1. amorphous InGaZnO_x (In/Ga/Zn molar ratio 2/3/1), Zn atom (neighbours O at 1.88, 1.92, 1.96 and 2.13 Å; nearest metal In at 3.03 Å), defect-free, quenched sample 4: HSE06 ΔSCF on r²SCAN geometries (remark: not checked against measurements; a learned potential made the glass) Zn 2p core-level binding energy shift relative to the Zn average in the defect-free film 0.12 eV
2. amorphous InGaZnO4 (cooled at 3 K/ps), Zn atom (with a share of the trapped electrons; neighbours O at 2.01, 2.07 and 2.07 Å; nearest metal Ga at 2.40 Å; 1.41 Å from the defect) at an O vacancy with one H 3.6 Å away (charge -1; as H on metal; the missing O was bonded to 2 In and 1 Zn; the metals nearest to the vacant site are Zn at 1.4 Å, Ga at 1.5 Å, In at 2.4 Å, Zn at 2.9 Å and Zn at 3.5 Å): LAK ΔSCF on r²SCAN geometries (remark: not checked against measurements; a learned potential made the glass; metals trap two of the electrons, and in HSE06 such forms are almost never as stable as charge +1; without the cell's charged background, about 0.2 eV higher per unit of positive charge) Zn 2p core-level binding energy shift relative to the Zn average in the defect-free film 0.04 eV
3. amorphous InGaZnO_x (In/Ga/Zn molar ratio 1/1/2), Zn atom (neighbours O at 1.98, 2.00, 2.02 and 2.02 Å; nearest metal Zn at 2.91 Å), defect-free, quenched sample 8: LAK ΔSCF on r²SCAN geometries (remark: not checked against measurements; a learned potential made the glass) Zn 2p core-level binding energy shift relative to the Zn average in the defect-free film 0.38 eV
4. amorphous indium-zinc oxide (1:1 In:Zn), Zn atom (neighbours O at 1.91, 1.96 and 2.07 Å; H at 1.60 Å; nearest metal Zn at 2.82 Å; 1.6 Å from the defect) at an O vacancy with one H 2.3 Å away (charge -1; as H on metal; the missing O was bonded to 1 In and 3 Zn; the metals nearest to the vacant site are In at 1.5 Å, Zn at 1.7 Å, Zn at 1.9 Å, Zn at 2.4 Å and Zn at 3.4 Å): HSE06 ΔSCF on r²SCAN geometries (remark: not checked against measurements; a learned potential made the glass; it may ionize in a larger cell; metals trap two of the electrons, and in HSE06 such forms are almost never as stable as charge +1; without the cell's charged background, about 0.2 eV higher per unit of positive charge) Zn 2p core-level binding energy shift relative to the Zn average in the defect-free film -0.12 eV
5. amorphous InGaZnO_x (In/Ga/Zn molar ratio 1/1/4), Zn atom (with a share of the trapped electrons; neighbours O at 1.97, 2.09 and 2.11 Å; nearest metal Zn at 2.42 Å; 1.53 Å from the defect) at an O vacancy with one H 4.2 Å away (charge -1; as H on metal; the missing O was bonded to 4 Zn; the metals nearest to the vacant site are Zn at 1.5 Å, Zn at 1.7 Å, In at 2.1 Å, Zn at 2.7 Å and Zn at 3.3 Å): r²SCAN ΔSCF (remark: not checked against measurements; a learned potential made the glass; it may ionize in a larger cell; metals trap two of the electrons, and in HSE06 such forms are almost never as stable as charge +1; without the cell's charged background, about 0.2 eV higher per unit of positive charge) Zn 2p core-level binding energy shift relative to the Zn average in the defect-free film -0.28 eV
6. amorphous indium-zinc oxide (1:2 In:Zn), Zn atom (with a share of the trapped electrons; neighbours O at 2.09, 2.10 and 2.12 Å; nearest metal Zn at 2.61 Å; 1.65 Å from the defect) at an O vacancy holding one H (charge -1; as H on metal; the missing O was bonded to 4 Zn; nearest metals Zn at 1.6 Å, Zn at 1.6 Å, Zn at 1.8 Å, Zn at 2.1 Å and Zn at 3.3 Å): r²SCAN ΔSCF (remark: not checked against measurements; a learned potential made the glass; it may ionize in a larger cell; metals trap two of the electrons, and in HSE06 such forms are almost never as stable as charge +1; without the cell's charged background, about 0.2 eV higher per unit of positive charge) Zn 2p core-level binding energy shift relative to the Zn average in the defect-free film 0.17 eV
7. amorphous InGaZnO_x (In/Ga/Zn molar ratio 2/1/3), Zn atom (neighbours O at 1.95, 1.96, 1.99 and 2.13 Å; nearest metal Ga at 2.80 Å), defect-free, quenched sample 5: HSE06 ΔSCF on r²SCAN geometries (remark: not checked against measurements; a learned potential made the glass) Zn 2p core-level binding energy shift relative to the Zn average in the defect-free film 0.34 eV
8. amorphous gallium-zinc oxide (1:1 Ga:Zn), Zn atom (neighbours O at 1.96, 2.04 and 2.35 Å; H at 1.60 Å; nearest metal Ga at 2.64 Å; 1.6 Å from the defect) at an O vacancy with one H 2.2 Å away (charge -1; as H on metal; the missing O was bonded to 1 Ga and 3 Zn; the metals nearest to the vacant site are Ga at 1.5 Å, Zn at 1.7 Å, Zn at 1.8 Å, Zn at 2.0 Å and Ga at 3.3 Å): HSE06 ΔSCF on r²SCAN geometries (remark: not checked against measurements; a learned potential made the glass; metals trap two of the electrons; without the cell's charged background, about 0.2 eV higher per unit of positive charge) Zn 2p core-level binding energy shift relative to the Zn average in the defect-free film 0.53 eV
9. amorphous In-Zn oxide (In:Zn = 5:1), Zn atom (neighbours O at 1.91, 1.93, 1.96 and 2.15 Å; nearest metal Zn at 3.05 Å), defect-free, quenched sample 6: HSE06 ΔSCF on r²SCAN geometries (remark: not checked against measurements; a learned potential made the glass) Zn 2p core-level binding energy shift relative to the Zn average in the defect-free film -0.16 eV
10. amorphous indium-zinc oxide (1:3 In:Zn), Zn atom (neighbours O at 1.98, 1.99 and 2.08 Å; H at 1.58 Å; nearest metal Zn at 3.00 Å; 1.58 Å from the defect) at an O vacancy holding one H (charge -1; as H on metal; the missing O was bonded to 2 In and 2 Zn; nearest metals Zn at 2.1 Å, In at 2.2 Å, In at 2.3 Å, Zn at 2.8 Å and Zn at 3.0 Å): LAK ΔSCF on r²SCAN geometries (remark: not checked against measurements; a learned potential made the glass; it may ionize in a larger cell; metals trap two of the electrons, and in HSE06 such forms are almost never as stable as charge +1; without the cell's charged background, about 0.2 eV higher per unit of positive charge) Zn 2p core-level binding energy shift relative to the Zn average in the defect-free film 0.02 eV
11. amorphous InGaZnO_x (In/Ga/Zn molar ratio 3/1/1), Zn atom (neighbours O at 1.92, 1.93 and 1.98 Å; H at 1.75 Å; nearest metal Ga at 2.96 Å; 1.75 Å from the defect) at an O vacancy holding two H (charge 0; as two H on metals; the missing O was bonded to 4 In; nearest metals In at 2.1 Å, In at 2.2 Å, In at 2.4 Å, In at 2.6 Å and In at 3.8 Å): r²SCAN ΔSCF (remark: not checked against measurements; a learned potential made the glass; the structure isn't a minimum in HSE06) Zn 2p core-level binding energy shift relative to the Zn average in the defect-free film 0.09 eV
12. amorphous Ga-Zn oxide (Ga:Zn = 1:2), Zn atom (with a share of the trapped electrons; neighbours O at 1.93, 2.04 and 2.05 Å; nearest metal Zn at 2.48 Å; 4.13 Å from the defect) at interstitial H (charge -1; as a hydroxyl; nearest metals Zn at 2.3 Å, Zn at 2.4 Å, Zn at 2.6 Å, Zn at 2.7 Å and Ga at 3.0 Å): r²SCAN ΔSCF (remark: not checked against measurements; a learned potential made the glass; metals trap two of the electrons, and in HSE06 such forms are almost never as stable as charge +1; includes a lasting rearrangement of the glass; without the cell's charged background, about 0.2 eV higher per unit of positive charge) Zn 2p core-level binding energy shift relative to the Zn average in the defect-free film -0.45 eV
13. a-Al$_{2}$O$_{3}$ on a-InGaZnO$_{4}$, Zn atom (bonded to 3 O at 1.83 to 2.08 Å and 1 N at 2.02 Å; bonded to the added N; 0.2 Å into the amorphous InGaZnO4 from the interface) at N on O's site with added H (charge 0; 0.7 Å into the amorphous InGaZnO4 from the interface) in a stack: PBEsol ΔSCF on HSE06 geometries (remark: atoms' shifts narrowly missed their lab check; one small model of the interface; includes a wider rearrangement of the stack) Zn 2p CLS vs. the same atom with the defect absent 0.45 eV, contribution of initial-state effects to the zinc 2p XPS shift compared with the same atom without the defect 0.63 eV, final-state component of the Zn 2p CLS vs. the same atom in the defect-free cell -0.18 eV
14. amorphous In-Ga-Zn oxide (In:Ga:Zn = 5:1:3), Zn atom (neighbours O at 1.90, 1.97 and 1.99 Å; H at 1.66 Å; nearest metal Zn at 2.63 Å; 1.66 Å from the defect) at an O vacancy holding one H (charge +1; as H on metal; the missing O was bonded to 2 In and 2 Zn; nearest metals Zn at 1.8 Å, In at 2.2 Å, In at 2.2 Å, Zn at 2.9 Å and Zn at 3.5 Å): HSE06 ΔSCF on r²SCAN geometries (remark: not checked against measurements; a learned potential made the glass; without the cell's charged background, about 0.2 eV higher per unit of positive charge) Zn 2p core-level binding energy shift relative to the Zn average in the defect-free film 0.42 eV
15. amorphous gallium-zinc oxide (1:5 Ga:Zn), random atom, defect-free: r²SCAN ΔSCF (remark: not checked against measurements; a learned potential made the glass) Zn 2p XPS binding-energy shift from the element's mean in the defect-free film (14-site average) 0.06 eV, Zn 2p chemical shift with respect to the average Zn 2p binding energy in the defect-free film, lowest of 14 sites -0.69 eV, Zn 2p core-level shift (CLS) from the mean Zn 2p BE of the defect-free film, maximum across 14 sites 0.88 eV, intersite spread in the chemical shift of the Zn 2p photoelectron binding energy (1σ, 14 sites) 0.39 eV, average Zn 2p binding energy shift of the 3 Zn atoms coordinated by 3 O, with respect to the Zn average in the defect-free film 0.64 eV, average Zn 2p binding energy shift of the 10 Zn atoms coordinated by 4 O, with respect to the Zn average in the defect-free film -0.10 eV
16. amorphous In-Zn oxide (In:Zn = 1:5), Zn atom (neighbours O at 1.91, 1.95, 1.98 and 2.02 Å; nearest metal Zn at 2.66 Å; 3.19 Å from the defect) at an O vacancy (charge +2; the missing O was bonded to 2 In and 2 Zn; nearest metals In at 2.2 Å, Zn at 2.2 Å, In at 2.4 Å, Zn at 2.5 Å and Zn at 3.2 Å): r²SCAN ΔSCF (remark: not checked against measurements; a learned potential made the glass; the structure isn't a minimum in HSE06; without the cell's charged background, about 0.2 eV higher per unit of positive charge) Zn 2p core-level binding energy shift relative to the Zn average in the defect-free film 0.09 eV